{"formula": "ScRhPt2", "sg": "P4/mmm", "case": "scandium-site tantalum, substitution level 1/8", "xc": "SOGGA", "substitution energy [eV]": 0.13}
{"formula": "ordered In0.6Ga0.4Te", "sg": "I4/mmm", "xc": "PET-OMat-S (machine-learned potential)", "lowest optical phonon at the zone centre (negative if imaginary) [cm⁻¹]": 29.24}